Computed values

crystal & space group & case & method & remark & result \\
\hline
C$_{10}$H$_{10}$Cl$_{2}$ZnN$_{6}$O$_{2}$ & P$\bar{1}$ & - & HSE06+D3 & - & average volume per atom 10.3 Å3/atom \\
LaFe$_{2}$Ga & P6$_{3}$/mmc & - & PET-OMat-S (machine-learned potential) & - & formation energy from the elements -0.19 eV/atom \\
Li$_{5}$HF$_{4}$ & R$\bar{3}$m & - & LDA & - & Θ$_{D}$ (elastic) 832.0 K \\
MgCdZn2S4 & I-42m & +2.25% biaxial strain in the (001) plane & PET-OMAD-S (machine-learned potential) & - & strain energy 4.343 meV atom⁻¹; mean in-plane stress σ$_{∥}$ (positive = tensile) 1.427 GPa \\
RbCaVI2Cl4 & C2 & spins alternating (010) planes & GGA-PBEsol & - & mass per unit volume 3.180 g cm⁻³; mean nearest-neighbor separation 2.589 Å \\
BeZn$_{3}$Se$_{4}$ & P$\bar{4}$3m & +1.5% [001] uniaxial strain & HSE06 & - & theoretical energy band gap 2.87 eV \\
C17H13F3O5S & P-1 & - & rVV10 & doubtful & electron band mass 5.80 m_0 \\
HfNi$_{2}$As$_{2}$ & I4/mmm & - & AM05 & - & theoretical energy band gap 0.00 eV \\